First-principles data

| Formula | System | Method | Remark | Transition-state energy (relative to the separated reactants) [eV] | Activation barrier (from the adsorbed state) [eV] |
|---|---|---|---|---|---|
| amorphous SiO2 with 4.1×10¹⁴ OH/cm² | reaction [C4H9O3P]H* + Ru(EtCp)(dmpd) → [C4H9O3P]Ru(EtCp)* + Hdmpd (Ru(EtCp)(dmpd) = (2,4-dimethylpentadienyl)(ethylcyclopentadienyl)ruthenium) at a full inhibitor layer of butylphosphonic acid (bound by BuPO3H2 + OH* → PC4H10O3* + H2O; 3.4 per nm²), 1.45 nm² of surface per supercell | ωB97M-V//r2SCAN+rVV10 | not checked against measurements; a higher saddle may lie on the way; an unconfirmed saddle; one patch of a glass that a learned potential made; the slab has a lower form | 0.64 | 1.62 |